Crystal & Space group & Method & Result \\
\hline
Au$_{6}$ZnIn & P4/mmm & r2SCAN & magnitude of the In quadrupole coupling constant 20.8 MHz; position of the highest-frequency peak in the indium NQR spectrum 3.47 MHz \\
TlScGeI$_{6}$ & P312 & r²SCAN+rVV10 & magnitude of the I quadrupole coupling constant 417 MHz; position of the highest-frequency peak in the iodine NQR spectrum 123 MHz \\
CrTa$_{3}$S$_{6}$ & P6$_{3}$22 & r2SCAN & magnitude of the S quadrupole coupling constant 6.20 MHz; position of the highest-frequency peak in the sulfur NQR spectrum 3.11 MHz \\
Sr$_{2}$Ca$_{2}$Mg & I4/mmm & r2SCAN & magnitude of the Ca quadrupole coupling constant 0.049 MHz; position of the highest-frequency peak in the calcium NQR spectrum 0.011 MHz; V$_{zz}$ at the Mg nucleus 0.09 ×10²¹ V/m²; η$_{Q}$(Mg) 0.00; magnitude of the Mg quadrupole coupling constant 0.450 MHz; position of the highest-frequency peak in the magnesium NQR spectrum 0.135 MHz \\